When a free-standing (11-20) slab, 1.43 nm thick, of Cu2Al3 (P-3m1) (thickness of 7 atomic planes) is calculated with RPBE on rescaled r2SCAN geometries, the density of states at the Fermi level is 0.287 states/(eV atom). When a free-standing (001) slab, 1.14 nm thick, of TaP (I41md) (8 atomic layers thick, inequivalent surfaces, Ta-terminated top covered by an ordered chlorine overlayer at 9 atoms nm⁻²) is calculated with PBEsol + non-self-consistent spin-orbit coupling on rescaled r2SCAN geometries, the density of states at the Fermi level (per atom of the conductor) is 0.379 states/(eV atom). We ran PBEsol + non-self-consistent spin-orbit coupling on rescaled r2SCAN geometries on a free-standing (110) slab, 2.29 nm thick, of OsSi (Pm-3m) (thickness of 11 atomic planes) and found that its density of states at the Fermi level is 0.298 states/(eV atom). We ran r2SCAN on PBEsol geometries on randomly distributed S_Al substitutional defects in NiAl (Pm-3m) (12% of Al sites, equivalent to 6.1 per 100 total lattice sites) (remark: many defects may have changed form on relaxing; not fully relaxed) and found that its density of states at the Fermi level is 0.37 states/(eV atom). When randomly distributed I_Rh substitutional defects in Rh (Fm-3m) (concentration of 5.8 per 100 host sites) is calculated with PBEsol, the density of states at the Fermi level is 1.3 states/(eV atom). When randomly distributed N_Si substitutional defects in TiSi (Pnma) (12% of Si sites, equivalent to 6.2 per 100 total lattice sites) is calculated with PBEsol (remark: many defects may have changed form on relaxing), the density of states at the Fermi level is 0.47 states/(eV atom).